Pt substituting for Hf in amorphous Hf$_{41}$Si$_{11}$N$_{48}$, mean value over the sites sampled
functional: PBEsol on r2SCAN geometries
remark: not checked against measurements; a learned potential made the glass; some hops differ from the host atom's; some hops don't start from their lowest state; some hops end in hardly any well; sites were chosen for an easy hop of the host's atom
activation energy of the vacancy hop relative to that of Hf itself (difference in barriers minus vacancy binding): -0.07 eV